{"compound": "tetragonal tungsten monoboride (001)/orthorhombic potassium aurate (001) stack", "method": "r²SCAN+rVV10", "shortest interfacial contact distance [Å]": 3.14, "interface dipole Δ [eV]": 2.89}